IrSe2 (P-3m1, #164), (0001) facet, sites: 1; RPA, on RPBE's structures; ΔE_H* (RPA): -0.49 eV; CO adsorption energy (RPA): -0.06 eV; RPA adsorption energy of H relative to that of CO: -0.42 eV
WPt3 (P-3m1, #164), (0001) facet, sites: 1; RPA, on RPBE's structures; ΔE_H* (RPA): -0.48 eV; OH adsorption energy (RPA): 1.27 eV; RPA adsorption energy of H relative to that of OH: -1.75 eV
PdSbSe (P213, #198), (100) facet, sites: 1; RPA, on RPBE's structures; ΔE_H* (RPA): 0.18 eV
Pt2AlSi (Pmn21), (101) surface, sites: 2; RPA, on RPBE's structures; ΔE_H* (RPA): -0.63 eV; CO adsorption energy (RPA): -0.46 eV; RPA adsorption energy of H relative to that of CO: -0.17 eV
ZrRu2Si2 (I4/mmm, #139), (001) facet, sites: 1; RPA, on RPBE's structures; ΔE_H* (RPA): -0.23 eV
NbN (P4/nmm), (001) surface, sites: 1; RPA, on RPBE's structures; ΔE_H* (RPA): -0.04 eV
MnP-type PtGe, (011) facet, sites: 1; RPA, on RPBE's structures; ΔE_H* (RPA): -0.22 eV
Y3FeO6 (Cmc21, #36), (110) facet, sites: 1; RPA, on RPBE's structures; ΔE_H* (RPA): 0.23 eV
PtPb (P63/mmc, #194), (11-20) facet; RPA, on RPBE's structures; ΔE_H* (RPA): -0.39 eV; CO adsorption energy (RPA): -0.82 eV; RPA adsorption energy of H relative to that of CO: 0.43 eV
Cu5Au4Si (Cmmm, #65), (010) facet, sites: 1; RPA, on RPBE's structures; ΔE_H* (RPA): 0.05 eV; ΔE_O* (RPA): 2.30 eV; adsorption energy difference (H minus O) in the random phase approximation: -2.25 eV
MnP-type PdSi (Pnma, #62), (011) facet, sites: 1; RPA, on RPBE's structures; ΔE_H* (RPA): -0.58 eV; CO adsorption energy (RPA): -0.15 eV; RPA adsorption energy of H relative to that of CO: -0.43 eV
cubic antiperovskite Ni3InC, (100) facet, sites: 1; RPA, on RPBE's structures; ΔE_H* (RPA): -0.30 eV
Na2MgPd2 (I4/mmm, #139), (001) facet, sites: 2; RPA, on RPBE's structures; ΔE_H* (RPA): -0.09 eV; CO adsorption energy (RPA): 0.03 eV; RPA adsorption energy of H relative to that of CO: -0.13 eV
LiNi2Ga3 (P4/mmm, #123), (001) facet, sites: 2; RPA, on RPBE's structures; ΔE_H* (RPA): -0.41 eV
Ca4Pd4GeSb (C2/m), (110) surface, sites: 2; RPA, on RPBE's structures; ΔE_H* (RPA): -0.62 eV
rock-salt NbC (Fm-3m, #225), (100) facet, sites: 1; RPA, on RPBE's structures; ΔE_H* (RPA): 0.54 eV